{"formula": "BaSbO2Cl", "sg": "#63", "xc": "r2SCAN", "static relative permittivity": 10.4}
{"formula": "Rb4SeTe", "sg": "R-3m", "case": "-3.6% biaxial strain in the (11-20) plane", "xc": "r2SCAN+D4", "static relative permittivity": 5.5}
{"formula": "rock salt MgSe", "xc": "PBEsol", "static relative permittivity": 17.5}
{"formula": "ordered ZnS0.2Se0.8", "sg": "#160", "case": "+1.2% biaxial strain in the (11-20) plane", "xc": "PBEsol", "remark": "doubtful", "static relative permittivity": 10.3}
{"formula": "YInGe2O7", "sg": "#5", "xc": "PBEsol", "static relative permittivity": 11.7}
{"formula": "Ca4AsSeSCl", "sg": "#119", "case": "+0.5% uniaxial strain along [100]", "xc": "PBEsol", "remark": "doubtful", "static relative permittivity": 13.3}
{"formula": "CsNbO3", "sg": "#160", "xc": "PBEsol", "static relative permittivity": 13.4}
{"formula": "CsAlH4", "sg": "#216", "xc": "r2SCAN", "static relative permittivity": 5.5}
{"formula": "BaScLiSSe2", "sg": "Cmcm", "case": "+1% biaxial strain in the (100) plane", "xc": "PBEsol", "static relative permittivity": 18.6}
{"formula": "Ba2CdB2O6", "sg": "#12", "case": "+3% uniaxial strain along [010]", "xc": "r2SCAN", "static relative permittivity": 13.0}
{"formula": "Rb2KTcO4", "sg": "#82", "case": "at 7.5 GPa", "xc": "PBEsol", "remark": "doubtful", "static relative permittivity": 7.1}
{"formula": "CsKLi4LaAcAs4", "sg": "#8", "xc": "r2SCAN", "static relative permittivity": 18.7}